Simulation summary

At the PBEsol level, Ti3NbLi4 in No. 229 (remark: doubtful: the cell and its end members may not have kept one structure) shows an energy of mixing from NbLi and TiLi in the Pm-3m structure of -10.75 meV/atom.